First-principles data

Formula; System; Method; Remark; Result
amorphous In-Ga-Zn-O (In:Ga:Zn = 2:1:3); "O atom (bonded to 1 In, 1 Ga and 2 Zn; 3.15 Å from the defect) at interstitial H (charge -1; as H on metal; nearest metals In at 1.9 Å, In at 2.5 Å, In at 2.5 Å, Zn at 2.5 Å and Ga at 2.7 Å)"; HSE06 on r²SCAN geometries; "such values missed their lab check; a learned potential made the glass; usually not the lowest form at this charge"; ¹⁷O C_Q -2.22 MHz
amorphous indium zinc oxide with an atomic In:Zn ratio of 2:1; "O atom (bonded to 3 In and 1 Zn; 2.92 Å from the defect) at interstitial H (charge +1; as a hydroxyl; nearest metals Zn at 2.4 Å, In at 2.5 Å, In at 2.6 Å, In at 2.7 Å and Zn at 2.8 Å)"; r2SCAN; "such values missed their lab check; a learned potential made the glass"; "¹⁷O C_Q 1.41 MHz; asymmetry parameter of the nuclear quadrupole interaction 0.70"
amorphous indium gallium oxide with an atomic In:Ga ratio of 1:5; O atom (bonded to 3 Ga at 1.87 to 1.89 Å), pristine, quenched model 3; r²SCAN with semicore states; "such values missed their lab check; a learned potential made the glass"; ¹⁷O C_Q 6.16 MHz
amorphous indium gallium oxide with an atomic In:Ga ratio of 2:1; "O atom (bonded to 3 In; 2.22 Å from the defect) at interstitial H (charge +1; as a hydroxyl; nearest metals In at 2.5 Å, In at 2.6 Å, In at 2.8 Å, Ga at 2.9 Å and In at 3.0 Å)"; r2SCAN; "such values missed their lab check; a learned potential made the glass; includes a lasting rearrangement of the glass"; "¹⁷O C_Q 4.43 MHz; asymmetry parameter of the nuclear quadrupole interaction 0.50"